DFT results

Na3FeS3 (space group No. 14), at 300 K; DFT-r2SCAN; frequency at 50% cumulative lattice thermal conductivity for 100 nm grains: 42 cm-1; frequency at 90% cumulative lattice thermal conductivity for 100 nm grains: 136 cm-1
CdP4 (space group P21/c), electrons; HSE06 + SOC; Seebeck coefficient S at T = 900 K and doping concentration 1e+18 cm⁻³: -615 μV K⁻¹; Seebeck coefficient S at T = 900 K and doping concentration 1e+19 cm⁻³: -446 μV K⁻¹; Seebeck coefficient S at T = 900 K and doping concentration 1e+20 cm⁻³: -255 μV K⁻¹; Seebeck coefficient S at T = 900 K and doping concentration 1e+21 cm⁻³: -104 μV K⁻¹
Ag2HgSiSe3S (space group No. 8), n-type carriers; r2SCAN + SOC (remark: The undoped crystal's own electrons and holes change the coefficient by 10 μV/K or more up to 10¹⁸ per cm³ at 900 K, and the second set's often at heavier doping and lower temperature too. Those values hang on the gap, and on giving electrons and holes the same relaxation time. r2SCAN usually makes a gap too narrow. HSE06 gives these bands a gap of 1.21 eV); Seebeck coefficient S at T = 900 K and doping concentration 1e+18 cm⁻³: -335 μV K⁻¹; Seebeck coefficient S at T = 900 K and doping concentration 1e+19 cm⁻³: -262 μV K⁻¹; Seebeck coefficient S at T = 900 K and doping concentration 1e+20 cm⁻³: -138 μV K⁻¹
ZrTeS2 (space group No. 11), at 600 K; r2SCAN+rVV10; a-axis phonon thermal conductivity κph: 3.8 W/(m·K); κph ∥ b: 5.0 W/(m·K); κph ∥ c: 0.72 W/(m·K)